DFT results

PBE run on CdO3Zn2 (space group P3m1, #156), In on the Cd site, 1 in 4 finished: energy of substitution = -0.89 eV
PBEsol run on MnPTe3, Si on the P site in a sheet, 1 in 6 finished: density of states within about 0.4 eV of the Fermi energy = 0.457 states/eV per atom, spin polarization P close to the Fermi level = 42.32 %, total spin magnetic moment of the cell = 25.22 Bohr magnetons, largest on-site spin moment = 3.854 Bohr magnetons
PBE+D4 run on carobbiite (FK), (001) surface, 10.6 Å film (remark: doubtful: it includes the strain energy of another functional's geometry) finished: surface energy γ = 0.23 J/m2
PBEsol run on CdO6Si2Zn (space group Cm, #8) finished: mean atomic volume = 9.6 Å3/atom
r²SCAN run on GeSb2Te4 (space group R-3m, #166), neutral Ge vacancy, 28-atom cell finished: mean radial displacement of the defect's first coordination shell (positive outward) = -0.051 Å, displacement d_max of the most displaced host atom = 0.508 Å
PBE run on rhombohedral BaO3Ti, neutral O self-interstitial, 35-atom cell finished: displacement d_max of the most displaced host atom = 0.812 Å
PBE run on IrO4Ti (space group Cmmm, #65), (100) surface, 12.8 Å film (remark: doubtful: it includes the strain energy of another functional's geometry) finished: surface energy γ = 1.22 J/m2
rev-vdW-DF2 run on MoSe2Te2W (space group P3m1, #156), neutral W vacancy, 24-atom cell, from the pure elements finished: E_form = 2.97 eV
r²SCAN run on CSiSn2 (space group P-4m2, #115), Ga on the Sn site, 1 in 16 finished: unit-cell parameter a = 3.863 Å, lattice parameter c = 5.622 Å, average of the 4 shortest interatomic distances from the doping site = 2.272 Å, change in average atomic volume = -1.703 %
AM05 run on Be24HfMn (space group C2/m, #12), neutral Be vacancy (site 1 of 10), 26-atom cell, from the pure elements (remark: doubtful: it includes the strain energy of another functional's geometry) finished: E_form = 2.30 eV
r²SCAN run on ordered Ta0.5Nb0.5C (space group P4/mmm, #123), Ti on the Nb site, 1 in 8 (remark: doubtful) finished: energy of substitution = -0.91 eV
PBEsol run on ClNaO6Sr2 (space group Fm-3m, #225), neutral O vacancy, 40-atom cell, from the pure elements finished: E_form = 1.38 eV